Calculated properties

| Crystal | System | Theory | Remark | Surface energy (mean of both faces, relative to the crystal and free NH3 and H2O at 0 K) [J/m²] | Energy relative to the bulk monoclinic (P21/c) phase and free NH3 and H2O at 0 K [meV per cation] | Energy above the lowest structure found for this film [meV per cation] |
|---|---|---|---|---|---|---|
| a free-standing (111) film of 5 cation layers cut from non-polar orthorhombic (Pbcn) Hf0.5Zr0.5O2 | indexed on a 4.9 × 5.7 × 5.2 Å cell, Hf and Zr in alternate planes, with 2 × (O replaced by NH) on each face per 48 Å² cell | r²SCAN+rVV10 | not checked against measurements; it may have no barrier to the lower form; only metastable | 2.42 | 860.9 | 131 |